Compound & Case & Functional & Remark & Result \\
\hline
trigonal Ni$_2$In$_3$(01$\bar{1}$1)/half-Heusler TmNiSb(110) & - & r2SCAN+rVV10 & - & shortest distance across 2.61 Å; interface dipole 0.63 eV \\
Pca21 ZrO2(100) on Pna21 MgSiN2(010) & - & r2SCAN+rVV10 with HSE06 band edges & - & valence offset (film less substrate) -0.96 eV; conduction offset (film less substrate) -1.05 eV \\
Ge$_{0.9375}$Si$_{0.0625}$–GaAs heterointerface, pseudomorphic on GaAs(110) & - & HSE06 + SOC & this method failed a lab check: barrier for electrons & electron barrier from the first layer into the second 0.031 eV \\
6H-SiC(000$\bar{1}$) covered by ErAu$_2$ & - & r2SCAN with HSE06 band edges & this method failed its lab check; 4f levels left out & electron barrier 2.17 eV; hole barrier 0.74 eV \\
NbSe$_2$/1L SnS contact & - & r2SCAN+rVV10 & - & unrelaxed work of separation 0.418 J/m²; spacing 3.021 Å; work function of the contact 5.756 eV; change of vacuum level on adding the sheet -0.815 eV \\
GaP$_{0.0625}$As$_{0.9375}$–Ge heterointerface, pseudomorphic on Ge(110) & - & HSE06 + SOC & - & hole barrier from the first layer into the second -0.603 eV; calculated first layer's gap 1.350 eV; calculated second layer's gap 0.716 eV \\
β-Ga$_{1.25}$Al$_{0.75}$O$_3$–β-Ga$_{0.5}$Al$_{1.5}$O$_3$ heterointerface, pseudomorphic on β-Al$_{1.25}$Ga$_{0.75}$O$_3$(010) & - & a dielectric-dependent hybrid + SOC & this method failed a lab check: barrier for holes & hole barrier from the first layer into the second 0.147 eV \\
AlGaAs$_2$(110) covered by WB$_2$ & - & r2SCAN with HSE06 band edges & this method failed its lab check & electron barrier 0.87 eV; hole barrier 0.87 eV \\
hexagonal Sm(0001)/tetragonal Ca$_2$ZnN$_2$(110) & - & r2SCAN+rVV10 & - & shortest distance across 2.20 Å; interface dipole 0.56 eV \\
TiAl on O-terminated diamond(110) & - & r2SCAN & - & interface energy -4.57 J/m² \\
AlN(0001) covered by Re & - & r2SCAN & - & interface energy 3.14 J/m² \\
Si(111) covered by HfSi, with segregated Al & - & r2SCAN & - & interface energy 0.94 J/m² \\
orthorhombic TiSi(001)/monoclinic Ga$_2$O$_3$(100) & - & r2SCAN+rVV10 & - & shortest distance across 1.87 Å; interface dipole -0.06 eV \\
monoclinic NbTe$_2$(20$\bar{1}$)/cubic TaC(100) & - & r2SCAN+rVV10 & - & work of separation 1.05 J/m²; shortest distance across 2.95 Å; contact potential 1.30 eV \\
Bi in place of Ge or Si at the interface of NiSi0.5Ge0.5(010) on Si0.5Ge0.5(001) & 1.62×10¹⁴ per cm² & HSE06 & an idealized interface; the same calculation in r2SCAN failed its lab check & energy relative to the main interface site (in place of Ge, in the interior of Si0.5Ge0.5) 1.03 eV; energy relative to the main interface site (in place of Ge, in the third atomic layer of Si0.5Ge0.5) 0.37 eV; energy relative to the main interface site (in place of Ge, in the first atomic layer of Si0.5Ge0.5) 0.00 eV; energy relative to the main interface site (in place of Ge, in the interior of NiSi0.5Ge0.5) 0.96 eV \\
a-Al$_2$O$_3$/largely disordered Mg$_3$V interface, interfacial oxygen 7 nm⁻² & - & r2SCAN & a learned potential made the glass; this method failed its lab check & effective work function 3.328 eV \\
cubic CdS(111)A/rhombohedral Fe$_2$O$_3$(0001) interface & - & r2SCAN+rVV10 with HSE06 band edges & - & valence offset (film less substrate) 0.16 eV; conduction offset (film less substrate) -1.17 eV \\
Cu(111) on top of Y$_2$Si$_2$O$_7$(111) (thortveitite structure) & - & r2SCAN+rVV10 with HSE06 band edges & - & electron barrier 2.68 eV \\
CuAu-I-type MnPt(110)/hexagonal PtSb(10$\bar{1}$0) & - & r2SCAN+rVV10 & - & work of separation 2.34 J/m²; shortest distance across 2.58 Å; contact potential -0.15 eV \\
orthorhombic TaNi$_3$(001)/rhombohedral MgCN$_2$(01$\bar{1}$2) & - & r2SCAN+rVV10 & this method failed a lab check: work of separation & work of separation 1.02 J/m² \\
a-ZrO$_2$/crystalline MoNbC$_2$ interface & - & r2SCAN with HSE06 band edges & a learned potential made the glass; doubtful & hole barrier 3.751 eV \\
hexagonal CdS(10$\bar{1}$0)/low-temperature CrI$_3$(0001) interface & - & r2SCAN+rVV10 with HSE06 band edges & - & valence offset (film less substrate) -0.39 eV; conduction offset (film less substrate) 0.32 eV \\
BAs(001) covered by Ni$_3$Si & - & r2SCAN & - & interface energy 0.90 J/m² \\
orthorhombic Ru$_5$Si$_3$(100)/t-ZrO$_2$(001) contact & - & r2SCAN+rVV10 with HSE06 band edges & this method failed a lab check: a barrier's change between two metals on one substrate & electron barrier 1.48 eV; hole barrier 4.21 eV \\
PbI2 on MgAl2Se4 & - & r2SCAN+rVV10 & - & binding energy 9.58 meV/Å²; spacing 3.722 Å; interface dipole 0.008 eV \\
GaP(001) covered by ScZn & - & r2SCAN with HSE06 band edges & this method failed its lab check & electron barrier 1.00 eV; hole barrier 1.23 eV \\
O-terminated diamond(111) covered by TiSb & - & r2SCAN & - & interface energy -6.32 J/m² \\
1L-W$_{0.75}$Mo$_{0.25}$Te$_2$/1L-MoTeS & - & HSE06 with r2SCAN's spin-orbit shift & unreliable, as it has next to no gap & calculated lower sheet's gap 1.490 eV; calculated upper sheet's gap 1.223 eV \\
tetragonal BaZrN$_2$(001)/hexagonal SrIn$_2$P$_2$(0001) interface & - & r2SCAN+rVV10 with HSE06 band edges & - & valence offset (film less substrate) -0.36 eV; conduction offset (film less substrate) 0.62 eV \\
tetragonal BaTe$_3$(001)/SiO$_2$(110) (I$\bar{4}$2d) interface & - & r2SCAN+rVV10 with HSE06 band edges & - & valence offset (film less substrate) 4.03 eV; conduction offset (film less substrate) -2.42 eV \\
Re(0001) on top of Sr-terminated SrHfO$_3$(101) (orthorhombic perovskite structure) & - & r2SCAN+rVV10 with HSE06 band edges & - & electron barrier 2.51 eV \\
Ir(001) on top of CaWO$_4$(112) (scheelite structure) & - & r2SCAN+rVV10 & - & spacing 1.39 Å \\